DFT results

When SbSe$_4$V (space group #194) is calculated with PBE+D3(BJ), the E$_f$ is -0.3 eV atom⁻¹.

We ran DFT (PBE) on Mg6ZnSe7 (space group R-3m) and found that its computed band-gap energy is 1.0 eV.

We ran DFT (PBEsol) on Ag$_2$NiSn (space group #129) ((001) in-plane biaxial strain of -4.5%) and found that its density of states within about 0.2 eV of the Fermi energy is 0.524 states/eV per atom and its average in-plane normal stress (+ tensile, − compressive) is -2.794 GPa.

When ScGa2AlO6 (space group R3) is calculated with DFT (r2SCAN), the electron effective mass m* is 0.38 m_e.